| compound | space group | system | functional | QTAIM charge of the Rh atom with the defect in the +2 charge state [e] |
|---|---|---|---|---|
| zinc-blende aluminum monophosphide | F-43m, No. 216 | Rh_{Al} center | r²SCAN | 0.05 |